First-principles data

compound, case, functional, ¹¹B isotropic HFCC [MHz], dipolar hyperfine coupling T of ¹¹B (A∥ = a_iso + 2T) [MHz], C_Q(¹¹B) [MHz], integrated spin magnetization in the atom's Voronoi volume [electrons]
cubic BN, "interstitial B, charge 0, spin 1/2, about C2v symmetry, nucleus: B with 4 N at 1.54 to 1.58 Å, 2.43 Å from the atom with the most spin, mean of 2 alike", PBEsol on HSE06 geometries, 4.26, 1.00, -0.24, 0.001